Simulation summary

PBEsol against the same mixture gives TiCoB [P-62m] (compare: mixture) an energy in PBEsol above the mixture of its competing phases of -78 meV per atom.

r²SCAN gives Na2Au3Zn14 [R-3m] a volume of 16 Å³/atom.

r²SCAN predicts that Y₂Co₂Ni₁₅ [P6₃/mmc] has a volume of 12 Å³/atom.

r2SCAN+U gives Au₂V₂F₁₅ [C2/m] (remark: the magnetic order is undecided) a largest atomic moment of 0.55 μB, a magnetisation of 0.04 T and a lead of parallel spins over the best other order of 0.0 meV per magnetic atom.

r²SCAN gives CsCl-type EuTe a net magnetic moment of 3.5 μB/atom.

r²SCAN predicts that LiScCo₄ [F-43m] has a net magnetic moment of 1.0 μB/atom.

r2SCAN+rVV10 predicts that Ca₃AuN [Pm-3m] has a net magnetic moment of 0.0 μB/atom.

r2SCAN+U predicts that KMn₂O₄ [P1] has a density of 3.75 g/cm³ and an energy above competing phases of 43 meV/atom.

r2SCAN+rVV10 gives ordered CsSr₀.₅Ca₀.₅Bi [P2₁/m] a formation energy of -0.9 eV/atom.

r2SCAN+rVV10 gives Zn₂SiS₄ [I-4] a net magnetic moment of 0.0 μB/atom.

r²SCAN gives the (11-21) LaMgGa surface [P-62m] a surface energy of 1.0 J/m2.

r2SCAN+U gives Cs₃NiO₂(O₂)₂ [P-1] a density of 4.11 g/cm³ and an energy above competing phases of 29 meV/atom.